Simulation summary

RbF(100) on top of Cu3TaSe4(100) by r²SCAN+rVV10 → shortest interatomic distance across the interface 1.89 Å